According to r²SCAN+rVV10 with PBEsol's Born charges and ε∞, anatase TiO2 ((001) film at +2% biaxial strain, space group I41/amd, the ideal anatase cell's axes a ≤ b, single domain at 0 K and fixed strain) (remark: this method missed its lab check) has a mean static relative permittivity of 82.7, a static relative permittivity along the film normal of 26.6, a static k-value in the a direction of 111, a static dielectric constant along b of 111 and a zero-frequency relative permittivity for E ∥ c of 26.6.

According to LAK on r²SCAN geometries, a Ga atom (bonded to 4 O; 3.81 Å from the defect) at interstitial H (charge -1; as a hydroxyl; nearest metals Ga at 2.6 Å, Zn at 2.7 Å, Ga at 3.1 Å, Ga at 3.2 Å and Ga at 3.3 Å) in amorphous Ga-Zn-O with Ga:Zn = 5:1 (remark: such values missed their lab check; a learned potential made the glass; metals trap two of the electrons, and in HSE06 such forms are almost never as stable as charge +1; includes a lasting rearrangement of the glass) has a ⁷¹Ga quadrupolar coupling constant C_Q of 14.4 MHz.

At the r²SCAN+rVV10//rev-vdW-DF2 level, SiCl2CH3 adsorbed on Si-terminated tetragonal WSi2(112) (remark: the same calculation in rev-vdW-DF2 missed its lab check; some starts fell apart, so it may be short-lived) shows a ΔE_form (ref. CH₄(g), SiH₄(g), HCl(g), H₂(g)) of -2.75 eV.

According to transition-state theory on ωB97M-V//r²SCAN+rVV10, the reaction C5H13O3Si* + H2O → C5H14O3Si + OH* at a full inhibitor layer of trimethoxy(propyl)silane (bound by Si(nPr)(OMe)3 + H* → SiC5H13O2* + CH4O; 1.6 per nm²) on amorphous Ta2O5 with 4.7 OH per nm² (1.27 nm² cell, gas at 10 Pa) (remark: r2SCAN+rVV10 missed its lab check on layers' densities and losses; one patch of a glass that a learned potential made; the slab has a lower form) has an Arrhenius activation energy for reaction from the adsorbed state (250 °C) of 1.14 eV, a log10(k/s⁻¹) from the adsorbed state at 250 °C of 0.9, a log10(k_rev/s⁻¹) at 250 °C of 5.4, a −kB d ln k_des/d(1/T) of the gaseous product at 250 °C of 1.42 eV, a log10 of the desorption rate constant of the gaseous product in s⁻¹ at 250 °C of 6.4 and a lg of the reactive collision probability at the surface at 250 °C of -10.9.